Simulation summary

pristine (100) surface of TiN, reaction Hf(OtBu)4 → Hf(OtBu)3* + OtBu* (Hf(OtBu)4 = tetrakis(tert-butoxo)hafnium), A = 1.78 nm² per cell by rev-vdW-DF2//r2SCAN+rVV10 (remark: r2SCAN+rVV10 missed its lab check on barriers; crowded by its periodic images) → activation energy E$_{a}$ referenced to the adsorbed state 1.73 eV, TS energy relative to separated reactants -1.19 eV